{"compound": "alpha-Al", "system": "diffusion of the Ag(Al)-V(Al) complex, path: the lowest for long-range travel", "method": "RPBE", "remark": "the same calculation in PBEsol missed its lab check", "activation volume for migration (positive when the barrier increases with pressure) [Å3]": 3.5, "minimum ∂E_m/∂ε_biax over orientations, (111) plane, tensile strain positive [meV/%]": -24, "dE_m/dε for in-plane biaxial strain, (111) plane (ε > 0 in tension, max. over orientations) [meV/%]": -9, "smallest signed change in migration barrier per unit tensile strain over all orientations, uniaxial stress along [100] [meV/%]": -40, "highest change in migration barrier per unit tensile strain over all orientations, uniaxial stress along [100] [meV/%]": 13}
{"compound": "diamond (C)", "system": "substitutional Ru impurity, zero net charge", "method": "r2SCAN + T-matrix and Boltzmann transport", "remark": "this method missed its lab check", "lattice thermal conductivity κ_L (300 K, 1e17 defects/cm³) [W/(m·K)]": 2310, "κ_L at room temperature with 1 × 10¹⁸ defects/cm³ [W/(m·K)]": 2160, "lattice thermal conductivity at room temperature for a defect concentration of 1 × 10¹⁹ cm⁻³ [W/(m·K)]": 1530, "300 K lattice thermal conductivity at a defect density of 1E20 cm-3 [W/(m·K)]": 533}
{"compound": "amorphous HfO2 film with Ti3AlC(001) top and bottom electrodes", "system": "O atom (bonded to 1 Al at 1.84 Å, 1 Hf at 1.95 Å and 1 Ti at 2.07 Å; 1.3 Å outside the electrode's outer plane) in a stack", "method": "LAK ΔSCF on r2SCAN geometries", "remark": "atoms' shifts narrowly missed their lab check; one small model of the interface; the stack's own moments are left out; the oxide's binding energies are probably too high", "oxygen 1s photoelectron binding energy E_b below the Fermi level, calibrated to one experimental reference line [eV]": 530.74}
{"compound": "clean ruthenium (0001) surface", "system": "reaction [C4H9S]* + HfI4 → I* + [C4H9S]HfI3 at a full inhibitor layer of butanethiol (bound by BuSH → C4H9S* + ½ H2; 5.7 per nm²), less one molecule per cell,, lateral cell area 1.57 nm², under 10 Pa of gas", "method": "transition-state theory on optB88-vdW//r2SCAN+rVV10", "remark": "not checked against measurements; a lower path may exist; from a constrained structure, not a true saddle; the separated products may be too high; the top may be a constrained point on the way into the layer; with estimated vibrations", "base-10 logarithm of the per-site net rate in s⁻¹ at 150 °C, assuming no competing reactions": -15.0, "base-10 logarithm of the per-site net rate in s⁻¹ at 250 °C, assuming no competing reactions": -12.4, "base-10 logarithm of the per-site net rate in s⁻¹ at 350 °C, assuming no competing reactions": -10.6}
{"compound": "RuAl", "space_group": "Pm-3m", "system": "Ti migration by the vacancy mechanism, on Al's site, paired with a vacancy of Al", "method": "r²SCAN", "remark": "not checked against measurements; activation energies built on it missed their lab check", "barrier to long-range 3D migration [eV]": 3.57, "E_saddle,max (solute hops) − E_min (solute–vacancy pair) [eV]": 3.57}
{"compound": "elementary step C2H5* → CH3* + CH2* on CoAl(110) with mixed Al/Co termination", "method": "rev-vdW-DF2", "length of the breaking C-C bond at the TS [Å]": 2.01, "abs(ν_imag) at the TS, rigid slab [cm^-1]": 496, "q_Bader(ads) at the TS [e]": -0.70, "ZPE correction to the forward barrier [eV]": -0.06}
{"compound": "gas-phase reaction [Cu(OiPr)]2 → 2 Cu(OiPr)", "method": "a collision-limit estimate on CCSD(T)//PBE0-D3(BJ)", "remark": "not checked against measurements", "upper-limit estimate of log10(k_∞ / s⁻¹) at T = 200 °C": -8.6, "upper-limit estimate of log10(k_∞ / s⁻¹) at T = 300 °C": -3.7, "upper-limit estimate of log10(k_∞ / s⁻¹) at T = 400 °C": -0.3}
{"compound": "gas-phase DEA reaction TaH3 + e⁻ → TaH2 + H⁻", "method": "ωB97M-V//ωB97X-D3(BJ)", "remark": "not checked against measurements; a ground state's spin is unsure", "thermodynamic threshold (T = 0 K) [eV]": 2.45}
{"compound": "charge-compensated Al/Y co-doped polar orthorhombic ZrO2 (Pca2_1) with Al on 3.12% and Y on 3.12% of cation sites and vacancies on 1.56% of O sites", "system": "fully relaxed, one Zr30AlYO63 special quasirandom structure (SQS), single-domain, x_1 along the long axis and x_3 along P, with P referenced to fluorite", "method": "GGA-PBEsol", "remark": "not checked against measurements", "piezoelectric stress coefficient e33 [C m⁻²]": -1.55, "piezoelectric stress coefficient e31 [C m⁻²]": -1.56, "piezoelectric stress coefficient e32 [C m⁻²]": -1.69, "piezoelectric stress coefficient e15 [C m⁻²]": -0.20, "piezoelectric stress coefficient e24 [C m⁻²]": 0.84}
{"compound": "aqueous reaction of water with Si(NH2)3-N(SiH3)2 (a model cluster for silicon nitride) that breaks the Si–N bond with the help of H2PO4⁻", "system": "3 extra explicit H2O, [etchant] = 1 M, associative pathway", "method": "ωB97M-V/SMD//B3LYP-D4", "remark": "this method missed its lab check; probably overstates the barrier, as another protonated group would leave first; a lower path may exist; ωB97M-V's Si-N barriers are far below those from measured etch rates", "ΔG‡(25 °C, largest rise from reactants or any earlier minimum, incl. off-path) [kJ/mol]": 123.5, "common logarithm of the transition-state theory (TST) rate per bond per second in 1 molar etchant at 25 °C": -8.8, "log10 k_Eyring (second order, per bond, k in L mol⁻¹ s⁻¹, dilute limit, 25 °C)": 3.9}
{"compound": "defect complex of an oxygen vacancy and an added nitrogen atom near the a-HfO2/a-In3GaZn2O8 heterointerface", "system": "in the amorphous In3GaZn2O8, 0.5 Å away from interface 2", "method": "HSE", "remark": "one site in one model; one charge is only metastable; the glass itself may hold the carrier; this method missed its lab check", "Fermi level above the amorphous In3GaZn2O8 VBM at which charge states +1 and 0 have equal formation energy [eV]": 2.39}
{"compound": "hydroxyl-covered wurtzite-type ZnO(0001) bearing 5.6 bridge-bonded OH groups per square nanometer", "system": "O atom (in C2H5O3Zn; bonded to C and O) of the adsorbed product of the step O-ZnEt* + O3 → O-Zn(OOOEt)* (earlier: ZnEt2 binds at O-H and loses Et as C2H6), surface coverage 0.92 nm⁻²", "method": "r2SCAN ΔSCF on r2SCAN+rVV10 geometries", "remark": "not checked against measurements; the slab has an unscreened polarization field; the product may have lower forms", "initial-state contribution to the O 1s core-level shift relative to O bonded to O in gas-phase O3 [eV]": -3.11}
{"compound": "anatase TiO2", "space_group": "I41/amd", "system": "interstitial Si", "method": "HSE", "remark": "a lower state may be missing; a further charge may be stable; this method missed its lab check", "maximum stable charge state [e]": 4, "minimum stable charge state [e]": 0.00}
{"compound": "substitutional Ti on the Al site at the Σ5 (210)[001] symmetric tilt grain boundary in L1₂-ordered Al3Sc", "system": "one solute per 1.12 nm² of boundary area", "method": "GGA-PBEsol", "remark": "not checked against measurements", "segregation energy at the most stable site, relative to a substitutional site in bulk Al3Sc (negative = favorable segregation) [eV]": -0.52}
{"compound": "the gas-phase dissociative electron attachment e⁻ + Zr(OiPr) → Zr⁻ + OiPr", "method": "PBE0-D3(BJ)//ωB97X-D3(BJ)", "remark": "not checked against measurements; an atom's spin-orbit lowering may be too small", "thermodynamic threshold (T = 0 K) [eV]": 4.21}
{"compound": "amorphous phase of In-Ga-Zn-O with 1:3:6 cation stoichiometry", "system": "O atom (bonded to 1 In, 1 Ga and 2 Zn at 2.01 to 2.19 Å), melt-quench model no. 2, without defects", "method": "LAK on r2SCAN geometries", "remark": "such values missed their lab check; a learned potential made the glass; the sign means little, as η is near 1", "¹⁷O QCC (C_Q) [MHz]": 2.50}
{"compound": "a free-standing (112) film of 8 cation layers cut from tetragonal (P42/nmc) HfO2", "system": "indexed on a 3.6 × 3.6 × 5.2 Å cell, in-plane lattice relaxed, with areas as cut, bare", "method": "r2SCAN+rVV10", "remark": "not checked against measurements; the film left that phase as it relaxed, and what it became depends on the search", "lower principal in-plane strain from the bulk's lattice (positive if tensile) [%]": -7.70, "higher principal in-plane strain from the bulk's lattice (positive if tensile) [%]": 2.61, "energy gained by relaxing the in-plane lattice [meV per cation]": 156.0}
{"compound": "aqueous cleavage of the Si-Si bond of SiH3-SiH3 (a cluster model of silicon) by F⁻ with NH4⁺", "system": "3 extra explicit H2O, [preassociated etchant] = 1 M, associative mechanism", "method": "r2SCAN-D4/SMD//B3LYP-D4", "remark": "this method missed its lab check; the change with temperature is unreliable; rough, as its top isn't a saddle", "log10 of the reaction rate per bond in 1/s from the Eyring equation at 80 °C with the preassociated etchant complex at 1 M": -3.3}
{"compound": "NaSn2As2", "space_group": "R-3m", "system": "relaxed using the r2SCAN functional", "method": "LAK + Boltzmann transport with a constant mean free path", "remark": "not checked against measurements; without dispersion, so weakly bound layers or chains may lie too far apart", "[ρ(B) − ρ(0)]/ρ(0) (orbital, B ⊥ J, mean of three axes, Bλ = 100 T nm) [%]": 0.90, "[ρ(B) − ρ(0)]/ρ(0) (orbital, B ⊥ J, mean of three axes, Bλ = 1000 T nm) [%]": 39, "longitudinal orbital magnetoresistance Δρ/ρ at Bℓ = 100 T nm, averaged over three axes [%]": 0.48, "longitudinal orbital magnetoresistance Δρ/ρ at Bℓ = 1000 T nm, averaged over three axes [%]": 18}
{"compound": "two-atom system of uncharged O and Bi in free space", "system": "lowest electronic state identified", "method": "scalar-relativistic r2SCAN", "energy of the next electron configuration found above the lowest at 0.2 Å separation [eV]": 0.69, "energy of the next electron configuration found above the lowest at 0.25 Å separation [eV]": 0.70, "energy of the next electron configuration found above the lowest at 0.3 Å separation [eV]": 0.85, "energy of the next electron configuration found above the lowest at 0.7 Å separation [eV]": 0.22, "energy of the next electron configuration found above the lowest at 0.8 Å separation [eV]": 0.61, "energy of the next electron configuration found above the lowest at 0.9 Å separation [eV]": 0.23}
{"compound": "reaction Ir(acac)(CO)2* → Ir(acac)(CO)* + CO* on Ir(111) precovered with 5.0 O per nm²", "system": "1.61 nm² cell, acac: acetylacetonate", "method": "harmonic transition-state theory on optB88-vdW//rev-vdW-DF2", "remark": "the same calculation in rev-vdW-DF2 missed its lab check on clean surfaces' barriers; may be too fast, as any rise to the separated fragments isn't counted", "log10(k_f/s⁻¹) at 200 °C": 7.5, "log10(k_f/s⁻¹) at 300 °C": 8.5, "log10(k_f/s⁻¹) at 400 °C": 9.2, "log10 of the reactive sticking coefficient at 300 °C, neglecting site blocking by the layer": 0.0}
{"compound": "a-SiO2 slab with 4.1 surface OH per nm²", "system": "reaction Mo(cht)(CO)3 → Mo(cht)(CO)2* + CO (Mo(cht)(CO)3 = tricarbonyl(cycloheptatriene)molybdenum) at a full inhibitor layer of butylphosphonic acid (bound by BuPO3H2 + OH* → PC4H10O3* + H2O; 3.4 per nm²), lateral cell area 1.45 nm², under 10 Pa of gas", "method": "transition-state theory on HSE06-D3(BJ)//r2SCAN+rVV10", "remark": "not checked against measurements; from a constrained structure, not a true saddle; one patch of a glass that a learned potential made; the final products' energy is unknown; the slab has a lower form; with estimated vibrations", "base-10 logarithm of the per-site net rate in s⁻¹ at 150 °C, assuming no competing reactions": -41.5, "base-10 logarithm of the per-site net rate in s⁻¹ at 250 °C, assuming no competing reactions": -33.8, "base-10 logarithm of the per-site net rate in s⁻¹ at 350 °C, assuming no competing reactions": -28.6}
{"compound": "free-standing (010) slab of polar orthorhombic (Pca21) Hf0.5Zr0.5O2 with 6 cation layers", "system": "clean slab, biaxial strain of -3%, polar axis along c, alternating Hf/Zr layers", "method": "PBEsol on r2SCAN+rVV10 geometries", "remark": "not checked against measurements", "specific surface energy (mean of both faces, relative to the equally strained crystal) [J/m^2]": 1.89, "formation energy from unstrained monoclinic (P21/c) bulk [meV per cation]": 618.2, "energy of the equally strained parent crystal relative to the unstrained bulk monoclinic (P21/c) phase [meV per cation]": 125.9, "magnitude of the vacuum-level step across the film [eV]": 0.00}
{"compound": "clean GaN(10-10) surface", "system": "reaction SiH4(g) → SiH3* + H* (dissociative adsorption; SiH3 goes to the N atom and H to the Ga atom) at two bonded surface atoms (bare Ga and bare N), in-plane supercell area 1.32 nm²", "method": "r2SCAN+rVV10", "remark": "this method missed its lab check on barriers", "E_a (relative to the adsorbed state) [eV]": 0.19, "ΔE‡ measured from the infinitely separated reactants [eV]": -0.29, "reverse activation energy [eV]": 2.24, "maximum uphill energy along the reaction pathway, from any state to any later one [eV]": 0.19}